DFT results

dehydrated a-SiO2 surface carrying free OH groups (1.4 per nm²) alongside strained, exposed Si atoms, C atom (bonded to H and 2 C; C-C 1.37 to 1.44 Å) of intact adsorbed MgCp2, surface coverage 0.69 nm⁻²
functional: HSE06 ΔSCF on r2SCAN+rVV10 geometries
remark: not checked against measurements; one small patch, and a learned potential made the glass; the surface is metastable, as it has a lower form; partly dissociated, with a bond stretched by over 18%; at best metastable, as a reacted form is lower
C 1s core-level shift (CLS) referenced to the C atom with H, 2 C and Mg neighbors in an isolated MgCp2 molecule: 1.42 eV